With DFT (r2SCAN), we obtain for the coincidence interface of NiAl(110) with N-terminated wurtzite AlN(000-1) (matched at 8:11 surface cells, rotated by 12.4°, AlN strained by 3.7% and -2.7%) (remark: not checked against measurements; an idealized interface; the partner is strained, as a thick film wouldn't be; a lower structure may exist; its electronic or magnetic state is unsure) a cleavage energy within the NiAl, with the interfacial NiAl layer remaining attached of 3.42 J/m².
With r2SCAN+rVV10, we obtain for the coincidence interface of NiAl(110) with Ru(0001) (matched at 8:15 surface cells, rotated by 30°, Ru strained by -0.2% and -2.2%) (remark: not checked against measurements; an idealized interface) a cleavage energy within the NiAl, with the interfacial NiAl layer remaining attached of 4.09 J/m².